Calculations on the Zr<sub>5</sub>Fe<sub>4</sub>Rh (101) surface in P4/mmm (6.2 Å film) with PBEsol yield a magnetic moment per atom of 0.5 μB per atom.
Calculations on Ca<sub>3</sub>La<sub>6</sub>BC<sub>2</sub>Sn<sub>3</sub> in C2/m with r2SCAN yield a calculated density of 5.335 g/cc, a mean NN distance of 2.777 Å, a lattice parameter along the a axis of 12.63 Å, a cell parameter along the b axis of 7.381 Å, a c of 8.980 Å and a cell angle beta (conventional cell) of 90.88 degrees.
Calculations on neutral V<sub>Ni</sub> in NiZnGa in P4<sub>2</sub>/mmc (24-atom cell, from the pure elements) with PBEsol yield an energy of formation of 1.5 eV.
With HSE06, we obtain for the CaSn<sub>2</sub>Te<sub>3</sub> (11-20) surface in P-3m1 (8.9 Å film) an ionisation energy of 4.8 eV.
Calculations on Ga<sub>Al</sub> in Zr<sub>6</sub>InAl in Pm-3 (1 in 4) with SevenNet-l3i5 (machine-learned potential) yield an energy of substitution of -0.2 eV.
With r2SCAN, we obtain for neutral Cd<sub>Zn</sub> in Mg<sub>4</sub>CdZnO<sub>6</sub> in C2/m (48-atom cell) an average outward breathing displacement of the defect's nearest neighbours of 0.102 Å and a maximum displacement of a host atom from its unrelaxed position of 0.109 Å.
With HISS+SOC, we obtain for the BaMgS<sub>2</sub> (100) surface in Pnma (3.6 Å film) a theoretical smallest valence-to-conduction band gap at the same k-point of 3.638 eV.
Calculations on Li3Ce2C4O12F in P63/mmc with PBEsol yield a magnetic moment per atom of 0.1 μB per atom.
With PBEsol+U+SOC, we obtain for a (10-10) film of PrCd2 (about 9 Å thick) a magnetic moment per atom of 0.8 μB per atom.
With AM05, we obtain for P substituting for O in Sn2OF5 in C2/m (1 in 4) (remark: doubtful: it includes the strain energy of another functional's geometry) an energy of substitution of 4.5 eV.
Calculations on Ge<sub>Co</sub> in CoSn<sub>2</sub> in I4/mcm (1 in 8) with r2SCAN yield a lattice parameter along the a axis of 6.413 Å, a c of 5.515 Å, an average nearest-neighbor distance at the 10-coordinate dopant site of 2.806 Å and a relative change in mean atomic volume of 4.925 %.
Calculations on Ga substituting for Cu (site 1 of 2) in kesterite Cu2ZnGeS4 in I-4 (1 in 8) with PBEsol (remark: doubtful: two programs disagree under PBEsol) yield an extinction coefficient at 589 nm of 0.796.
Calculations on Gd<sub>Mo</sub> in scheelite-type SrMoO<sub>4</sub> in I4<sub>1</sub>/a (1 in 4) with r2SCAN yield a net μ<sub>spin</sub> per cell of 4 μ_B and a maximum local spin moment of 6.718 μ_B.
With HSE06+SOC, we obtain for Cd<sub>V</sub> in HfV<sub>2</sub>O<sub>7</sub> in Pa-3 (1 in 8) (remark: doubtful) a theoretical width of the largest electronic gap close to E<sub>F</sub> of 2.776 eV.
Calculations on TiNb<sub>7</sub> in I4/mmm with LDA yield a theoretical VBM–CBM gap of 0.0 eV. As measured, Nb0.875Ti0.125 (alloy, Im-3m) has a band gap of 0 eV (a metal, no gap).
Calculations on Cl<sub>O</sub> (site 2 of 2) in TiSn<sub>2</sub>O<sub>6</sub> in P4<sub>2</sub>/mnm (1 in 24) with HSE06 yield a theoretical width of the largest electronic gap close to E<sub>F</sub> of 2.427 eV, a theoretical highest occupied to lowest unoccupied eigenvalue gap of 1.073 eV, a net μ<sub>spin</sub> per cell of 1 μ_B and a maximum local spin moment of 0.751 μ_B.
Calculations on Ta<sub>4</sub>VMo in I4/mmm with r2SCAN yield an average DOS within approximately ±0.4 eV of the Fermi level of 1.199 states/eV per atom, a G<sub>VRH</sub> of 61.43 GPa, a Young's modulus (Voigt–Reuss–Hill average) of 167.9 GPa, an energy of mixing ΔE<sub>mix</sub> (reference states: Ta<sub>2</sub>Mo and Ta<sub>2</sub>V, both in space group P4/mmm) of 3.201 meV per atom, a ν<sub>VRH</sub> of 0.366 and a longitudinal wave velocity of the polycrystalline aggregate of 4.511 km s⁻¹.
With LDA, we obtain for As<sub>Te</sub> (next to 4 Hg) in CdHg<sub>4</sub>Te<sub>5</sub> in I-4 (1 in 15) a theoretical highest occupied to lowest unoccupied eigenvalue gap of 0.000 eV.
With PBEsol, we obtain for the Sc<sub>4</sub>Pd<sub>2</sub>CuIn (10-10) surface in R-3m (4.1 Å film) a surface formation energy of 1.4 J/m2.
With HSE06, we obtain for W<sub>2</sub>FeB<sub>2</sub> in P4/mbm an average DOS within approximately ±0.4 eV of the Fermi level of 0.323 states/eV per atom, a spin polarization near E<sub>F</sub> of 16.80 % and a maximum local spin moment of 2.641 μ_B.
With r2SCAN+D3(BJ), we obtain for P<sub>S</sub> in KN<sub>2</sub>O<sub>2</sub>SF<sub>5</sub> in P2<sub>1</sub>/m (1 in 4) an energy of substitution of -4.7 eV.
With HSE06, we obtain for the FeRhNi<sub>2</sub> (100) surface in I4/mmm (7.1 Å film) an average DOS within approximately ±0.2 eV of the Fermi level of 0.286 states/eV per atom, a spin polarization near E<sub>F</sub> of -23.57 % and a maximum local spin moment of 3.534 μ_B.
With HSE06, we obtain for the La<sub>6</sub>PAs<sub>5</sub> (010) surface in C2/m (6.5 Å film) (remark: doubtful: it includes the strain energy of another functional's geometry) a surface formation energy of 1.3 J/m2.
With PBEsol, we obtain for the (001) surface of Ti8Al in I4/mmm (7.9 Å film) an average DOS within approximately ±0.2 eV of the Fermi level of 1.565 states/eV per atom.